Simulation summary

[HSE] Ti6CrGa5 (Immm) (remark: doubtful: it includes the strain energy of another functional's geometry): enthalpy of formation = -0.35 eV/atom
[r²SCAN] SnGe2Te3 (P21/m) (remark: doubtful: it includes the strain energy of another functional's geometry): enthalpy of formation = -0.06 eV/atom
[GGA-PBEsol] In4GeS3 (I4/mmm): enthalpy of formation = -0.37 eV/atom
[HSE] Ru6GaGe (P-6m2): enthalpy of formation = 0.08 eV/atom
[GGA-PBEsol] FeNi5W2 (I4/mmm): enthalpy of formation = 0.02 eV/atom
[HSE] yttrium(III) sulfide (Y2S3) (Pnma): enthalpy of formation = -2.34 eV/atom [experimental value: Y2S3 (P21/m): formation enthalpy -1180 kJ/mol (298 K)]
[PET-OMat-S (machine-learned potential)] L12 UPb3 (remark: not the ground state): enthalpy of formation = 0.13 eV/atom [experimental value: formation enthalpy -71.9 kJ/mol (AuCu3 type, 298 K)]
[GGA-PBEsol] HfCu2In (Fm-3m): enthalpy of formation = -0.20 eV/atom